4H-silicon carbide, Ti-for-Si substitution paired with interstitial C, 4H polytype, charge -1, spin 1/2, on the quasi-cubic site of Si, about Cs symmetry, nucleus: Si with 4 C at 1.80 to 1.90 Å, 2.62 Å from the atom with the most spin, mean of 2 alike; HSE06 hybrid DFT; net unpaired spin inside the atomic Voronoi polyhedron: 0.047 electrons; s-projected spin magnetization within the atom's PAW sphere: 0.015 electrons; site-projected net spin of p character (PAW sphere): 0.025 electrons; d-orbital spin population in the atom's PAW sphere: 0.004 electrons